At the ωB97M-V//ωB97X-D3(BJ) level, the gas-phase dissociation CFCl3⁻ (much stretched) → CFCl2⁻ + Cl (remark: not checked against measurements) shows a dissociation energy at 0 K of 1.99 eV.

According to ωB97M-V//ωB97X-D3(BJ), the Mo(C₆H₆) + CO⁺ product channel in the gas-phase dissociation of Mo(C₆H₆)(CO)⁺ (remark: not checked against measurements) has a dissociation energy at 0 K of 9.72 eV.

At the ωB97M-V//ωB97X-D3(BJ) level, the gas-phase dissociation tBuI⁺ → CH3CICH3⁺ + CH3 (parent molecule: tert-butyl iodide) (remark: not checked against measurements) shows a dissociation energy at 0 K of 2.02 eV.

According to ωB97M-V//ωB97X-D3(BJ), the gas-phase dissociation TiCp2Me2⁻ → TiCpMe2⁻ + Cp (remark: not checked against measurements) has a dissociation energy at 0 K of 3.30 eV.

According to ωB97M-V//ωB97X-D3(BJ), cleavage of free TiCl₃(NH₂)⁺ into TiCl₂(NH₂) and Cl with the charge retained on the Cl fragment (remark: not checked against measurements) has a dissociation energy at 0 K of 6.91 eV.

According to ωB97M-V//ωB97X-D3(BJ), cleavage of free AlClI⁺ into AlCl and I with the charge retained on the I fragment (remark: not checked against measurements) has a dissociation energy at 0 K of 4.25 eV.

At the ωB97M-V//ωB97X-D3(BJ) level, the gas-phase dissociation BF3(py)⁺ (in loosely held pieces) → BF2(py) + F⁺ (py: pyridine) (remark: not checked against measurements) shows a dissociation energy at 0 K of 13.19 eV.

At the ωB97M-V//ωB97X-D3(BJ) level, the gas-phase dissociation AsHI⁻ → AsH⁻ + I (remark: not checked against measurements) shows a dissociation energy at 0 K of 2.66 eV.